Task: estimate the PBEsol on r2SCAN+rVV10 geometries result for a free-standing (001) film of 8 cation layers cut from tetragonal (P42/nmc) HfO2 (indexed on a 3.6 × 3.6 × 5.2 Å cell, bare) (remark: not checked against measurements).
Answer: surface energy per unit area (mean of both faces) 1.45 J m⁻², E_rel (reference: bulk monoclinic P21/c) 421.7 meV per cation, bulk energy difference ΔE, parent phase minus monoclinic (P21/c) phase 134.8 meV per cation and abs(E_vac(top face) − E_vac(bottom face)) 0.00 eV